gallium nitride, chromium dopant on a gallium site (Cr$_{\mathrm{Ga}}$), charge 0, spin 3/2, about C1 symmetry, nucleus: Ga with 4 N at 1.94 to 1.96 Å, 3.21 Å from the atom with the most spin by hybrid DFT (HSE06) (remark: the isotropic part lacks core polarization) -> principal value of A(⁶⁹Ga) closest to zero 16.2 MHz, gallium-69 hyperfine parameter along the principal axis of second-strongest coupling 16.4 MHz, largest-magnitude principal value of the ⁶⁹Ga hyperfine tensor 19.4 MHz